First-principles data

Ag₁₀FeCu₅ (space group I4mm) (far pair) was studied in rMS-RPBEl, where its density of states within about 0.4 eV of the Fermi level equals 0.381 states/eV per atom, its spin polarisation near the Fermi level equals -24.82 %, its net spin moment of the cell equals 6.337 μB and its largest spin moment on one atom equals 3.069 μB.